First-principles data

Task: estimate the TASK result for H_i point defect near the interface of a-Al$_{2}$O$_{3}$ on a-InGaZn$_{4}$O$_{7}$ (host a-InGaZn$_{4}$O$_{7}$, depth from interface 1: 1.2 Å, bonded neighbors: 1 O at q = +1, 1 In at q = -1) (remark: one site in one model; one charge is only metastable; its depth differs with its charge; the same calculation in HSE06 missed its lab check).
Answer: ε(+1/0) − E$_{VBM}$, a-InGaZn$_{4}$O$_{7}$ 4.38 eV